Computed values

AuSn$_4$Sb (space group R-3m)
functional: PET-MAD-S 1.6 (machine-learned potential)
V/N: 28.1 Å³/atom

UPdSn (space group P6$_3$/mmc)
functional: PET-OMat-S (machine-learned potential)
V/N: 20.9 Å³/atom

AgSn$_4$ (space group Ccce)
functional: HSE06
V/N: 25.6 Å³/atom

Fe$_4$Co$_3$Ni (space group Pmmm)
functional: SCAN
V/N: 11.2 Å³/atom